DFT results

1. orthorhombic FeAlB (Pmma, orthorhombic): r²SCAN closest B–B contact distance 1.74 angstrom, Fe–B nearest-neighbor distance 2.13 angstrom, Al–B nearest-neighbor distance 2.29 angstrom